Simulation summary

Crystal	Symmetry	Functional	Result
Ac6CdGe2S14	P3, no. 143	r²SCAN+rVV10	mean Bader charge (Cd) 0.91 e; mean Bader charge (Ac) 2.10 e; mean Bader charge (Ge) 1.44 e; mean Bader charge (S) -1.17 e
Tl2MnBr3F	Immm, no. 71	r²SCAN+U+rVV10	mean Bader charge (Tl) 0.69 e; mean Bader charge (Mn) 1.49 e; mean Bader charge (Br) -0.68 e; mean Bader charge (F) -0.83 e
C13H7Cl3O2	P-1, no. 2	r²SCAN+rVV10	mean Bader charge (C) 0.19 e; mean Bader charge (H) 0.09 e; mean Bader charge (O) -1.20 e; mean Bader charge (Cl) -0.23 e
Rb4MgF6	R-3c, no. 167	r2SCAN	mean Bader charge (Rb) 0.89 e; mean Bader charge (Mg) 1.78 e; mean Bader charge (F) -0.89 e
RuAsTe	P2_1/c, no. 14	r2SCAN	mean Bader charge (Ru) -0.03 e; mean Bader charge (As) -0.09 e; mean Bader charge (Te) 0.12 e
formic acid (CH2O2)	Pna2_1, no. 33	r²SCAN+rVV10	mean Bader charge (C) 1.67 e; mean Bader charge (H) 0.40 e; mean Bader charge (O) -1.24 e
Ca2Pt2Ga	C2/c, no. 15	r2SCAN	mean Bader charge (Ca) 1.39 e; mean Bader charge (Pt) -1.41 e; mean Bader charge (Ga) 0.04 e
V5W3	Cmmm, no. 65	r2SCAN	mean Bader charge (V) 0.51 e; mean Bader charge (W) -0.85 e
RbLaNb6Cl18	R3	r²SCAN+rVV10	mean Bader charge (Rb) 0.89 e; mean Bader charge (La) 2.13 e; mean Bader charge (Nb) 1.39 e; mean Bader charge (Cl) -0.63 e
Nb7Co6	R-3m	r2SCAN	mean Bader charge (Nb) 0.64 e; mean Bader charge (Co) -0.75 e
Rb2AgBi	Cmcm, no. 63	r²SCAN+rVV10	mean Bader charge (Rb) 0.71 e; mean Bader charge (Ag) -0.35 e; mean Bader charge (Bi) -1.07 e
SrZrTe4	Cmcm, no. 63	r²SCAN+rVV10	mean Bader charge (Sr) 1.48 e; mean Bader charge (Zr) 1.76 e; mean Bader charge (Te) -0.81 e